First-principles data

## orthorhombic platinum monogermanide(210) surface, slab: large
r²SCAN results
adsorption energy of H by r2SCAN: -0.36 eV
adsorption energy of O by r2SCAN: 0.75 eV
adsorption energy of H less that of O by r2SCAN: -1.11 eV

## phi-AgIn$_2$(110) surface
r²SCAN results
adsorption energy of H by r2SCAN: 0.32 eV
adsorption energy of OOH by r2SCAN: 3.263 eV
adsorption energy of H less that of OOH by r2SCAN: -2.94 eV

## L12 Pd$_3$Pb(111) surface
r²SCAN results
adsorption energy of H by r2SCAN: -0.76 eV
adsorption energy of S by r2SCAN: -1.063 eV
adsorption energy of H less that of S by r2SCAN: 0.30 eV

## Ti$_3$Tc$_2$Zn(001) surface (space group P4/mmm)
r²SCAN results
adsorption energy of H by r2SCAN: -0.70 eV

## PdPtBi$_2$(11$\bar{2}$0) surface (space group P$\bar{3}$m1)
r²SCAN results
adsorption energy of H by r2SCAN: -0.25 eV

## PtTe(0001) surface (space group R$\bar{3}$m)
r²SCAN results
adsorption energy of H by r2SCAN: 0.68 eV
adsorption energy of OOH by r2SCAN: 4.337 eV
adsorption energy of H less that of OOH by r2SCAN: -3.66 eV

## lacunar spinel AlMo$_4$S$_8$(110) surface (space group F$\bar{4}$3m), slab: large
r²SCAN results
adsorption energy of H by r2SCAN: -0.23 eV

## Ta$_4$NbC$_4$(001) surface (space group I4/m)
r²SCAN results
adsorption energy of H by r2SCAN: -0.50 eV
adsorption energy of N by r2SCAN: -2.36 eV
adsorption energy of H less that of N by r2SCAN: 1.867 eV

## Zr$_3$O$_2$(11$\bar{2}$3) surface (space group R$\bar{3}$c)
r²SCAN results
adsorption energy of H by r2SCAN: -1.22 eV

## YRhIn(11$\bar{2}$1) surface (space group P$\bar{6}$2m)
r²SCAN results
adsorption energy of H by r2SCAN: -0.594 eV
adsorption energy of CO by r2SCAN: -1.88 eV
adsorption energy of H less that of CO by r2SCAN: 1.28 eV

## L21 Co$_2$CrGa(110) surface
r²SCAN results
adsorption energy of H by r2SCAN: -1.03 eV
adsorption energy of CH3 by r2SCAN: -0.09 eV
adsorption energy of H less that of CH3 by r2SCAN: -0.94 eV

## PbLaO(102) surface (space group P4/nmm)
r²SCAN results
adsorption energy of H by r2SCAN: -0.18 eV